Simulation summary

crystal  symmetry  system  measured  theory  remark  result
HgAs2S4  C2  -  -  r²SCANh  -  enthalpy of formation -0.16 eV per atom
Nb2InSn  P4mm  -  -  the learned potential PET-MAD, at its own relaxed structure and not DFT's  -  MLIP-relaxed volume 20.19 Å3/atom; MLIP formation energy (MLIP-relaxed structures) -0.041 eV per atom; machine-learned force field energy above the hull of competing phases at MLFF-optimised geometries 137 meV atom⁻¹
niobium chromium carbide NbCrC2  R-3m  -  -  r2SCAN  -  enthalpy of formation -0.26 eV per atom
cobalt palladium telluride Co2Pd7Te6  C2  -  -  r2SCAN  -  enthalpy of formation -0.26 eV per atom
CaY2TiO6  Cmcm  -  -  r2SCAN  -  magnetization M 0.00 Bohr magnetons per atom
Be2SiO4  P2_1/m  -  Be2SiO4 (phenacite, R-3): shear modulus 98.9 GPa (single crystal, 298 K, isotropic average)  r2SCAN  -  shear modulus 67.7 GPa; E 153 GPa
barium zinc tungsten telluride BaZnW2Te6  P-1  -  -  r2SCAN  -  calculated density 7.22 g/cc; E_hull (compound itself excluded from the hull) 52 meV atom⁻¹; crystal binding energy relative to isolated atoms 3.86 eV per atom; density of states at the Fermi energy 0.16 per eV per atom
zinc cobalt oxide Zn2CoO4  I-42d  -  -  r²SCAN+U  -  largest atomic magnetic moment 3.00 μB; μ_0M_s 0.00 T; energy advantage of parallel spin alignment over the best alternative arrangement -48.6 meV per magnetic atom
Ni-Pd compound Ni8Pd  I4/mmm  (301) face  -  r2SCAN  -  E_vac − E_F 4.83 eV
Y3HfO(OH)11  P1  -  -  r²SCAN+rVV10  -  magnetization M 0.00 Bohr magnetons per atom
V-Pd compound VPd2  C2/c  -  -  r2SCAN  -  enthalpy of formation -0.28 eV per atom
Ba8Sc2Cr4Hf5V2As2O20  P4/mmm  -  -  r2SCAN  the magnetic order is undecided  magnetization M 0.20 Bohr magnetons per atom